Simulation summary

HgW2Se4 (space group P-3m1)
functional: HSE06 with spin-orbit coupling
excess of the least direct gap over the band gap by HSE06 with spin-orbit coupling: 0.30 eV
narrowing of HSE06's band gap by spin-orbit coupling: 0.13 eV

GeTe (space group P213)
functional: HSE06 with spin-orbit coupling
excess of the least direct gap over the band gap by HSE06 with spin-orbit coupling: 0.00 eV
narrowing of HSE06's band gap by spin-orbit coupling: 0.11 eV

Pb4TeF6 (space group R-3m)
functional: HSE06 with spin-orbit coupling
excess of the least direct gap over the band gap by HSE06 with spin-orbit coupling: 0.55 eV
narrowing of HSE06's band gap by spin-orbit coupling: 0.73 eV

HfSeS (space group P3m1)
functional: HSE06 with spin-orbit coupling
excess of the least direct gap over the band gap by HSE06 with spin-orbit coupling: 0.94 eV
narrowing of HSE06's band gap by spin-orbit coupling: 0.15 eV

GaSiSe (space group R-3m)
functional: HSE06 with spin-orbit coupling
excess of the least direct gap over the band gap by HSE06 with spin-orbit coupling: 0.00 eV
narrowing of HSE06's band gap by spin-orbit coupling: 0.02 eV

GaI (space group Cmcm)
functional: HSE06 with spin-orbit coupling
excess of the least direct gap over the band gap by HSE06 with spin-orbit coupling: 0.00 eV
narrowing of HSE06's band gap by spin-orbit coupling: 0.10 eV

CuAsS2 (space group Pnma)
functional: HSE06 with spin-orbit coupling
excess of the least direct gap over the band gap by HSE06 with spin-orbit coupling: 0.04 eV
narrowing of HSE06's band gap by spin-orbit coupling: 0.01 eV

Rb6BaPb8O12 (space group R3)
functional: HSE06 with spin-orbit coupling
excess of the least direct gap over the band gap by HSE06 with spin-orbit coupling: 0.00 eV
narrowing of HSE06's band gap by spin-orbit coupling: 0.56 eV

LiCuIn2Te4 (space group I-4)
functional: HSE06 with spin-orbit coupling
excess of the least direct gap over the band gap by HSE06 with spin-orbit coupling: 0.00 eV
narrowing of HSE06's band gap by spin-orbit coupling: 0.27 eV

AgI (space group P63mc)
functional: HSE06 with spin-orbit coupling
excess of the least direct gap over the band gap by HSE06 with spin-orbit coupling: 0.00 eV
narrowing of HSE06's band gap by spin-orbit coupling: 0.33 eV

AgHg2GaS4 (space group I-42m)
functional: HSE06 with spin-orbit coupling
excess of the least direct gap over the band gap by HSE06 with spin-orbit coupling: 0.00 eV
narrowing of HSE06's band gap by spin-orbit coupling: 0.01 eV

BeCdZn2P4 (space group P21)
functional: HSE06 with spin-orbit coupling
excess of the least direct gap over the band gap by HSE06 with spin-orbit coupling: 0.58 eV
narrowing of HSE06's band gap by spin-orbit coupling: 0.01 eV

CuAsSe2 (space group Pnma)
functional: HSE06 with spin-orbit coupling
excess of the least direct gap over the band gap by HSE06 with spin-orbit coupling: 0.01 eV
narrowing of HSE06's band gap by spin-orbit coupling: 0.04 eV

BSb (space group F-43m)
functional: HSE06 with spin-orbit coupling
excess of the least direct gap over the band gap by HSE06 with spin-orbit coupling: 2.03 eV
narrowing of HSE06's band gap by spin-orbit coupling: 0.11 eV

LiCaMgPTe (space group P3m1)
functional: HSE06 with spin-orbit coupling
excess of the least direct gap over the band gap by HSE06 with spin-orbit coupling: 0.35 eV
narrowing of HSE06's band gap by spin-orbit coupling: 0.20 eV

delafossite-type CuNbN2
functional: HSE06 with spin-orbit coupling
excess of the least direct gap over the band gap by HSE06 with spin-orbit coupling: 0.33 eV
narrowing of HSE06's band gap by spin-orbit coupling: 0.05 eV

Rb5CuAs2 (space group P63/mmc)
functional: HSE06 with spin-orbit coupling
excess of the least direct gap over the band gap by HSE06 with spin-orbit coupling: 0.13 eV
narrowing of HSE06's band gap by spin-orbit coupling: 0.01 eV

Pb3O4 (space group Pbam)
functional: HSE06 with spin-orbit coupling
excess of the least direct gap over the band gap by HSE06 with spin-orbit coupling: 0.72 eV
narrowing of HSE06's band gap by spin-orbit coupling: 0.05 eV

alpha-PbSnF4 (space group P4/nmm)
functional: HSE06 with spin-orbit coupling
excess of the least direct gap over the band gap by HSE06 with spin-orbit coupling: 0.12 eV
narrowing of HSE06's band gap by spin-orbit coupling: 0.11 eV

SnSiTe2 (space group Cm)
functional: HSE06 with spin-orbit coupling
excess of the least direct gap over the band gap by HSE06 with spin-orbit coupling: 0.15 eV
narrowing of HSE06's band gap by spin-orbit coupling: 0.10 eV

CdZnGe2As4 (space group I-4)
functional: HSE06 with spin-orbit coupling
excess of the least direct gap over the band gap by HSE06 with spin-orbit coupling: 0.00 eV
narrowing of HSE06's band gap by spin-orbit coupling: 0.09 eV